{"compound": "24R-carborundum", "space_group": "R3m", "method": "optB88-vdW", "theoretical band gap [eV]": 2.09, "experiment": "band gap 2.73 eV (24R)"}
{"compound": "ZrSSe", "system": "sheet", "method": "GGA-PBE", "theoretical band gap [eV]": 0.72}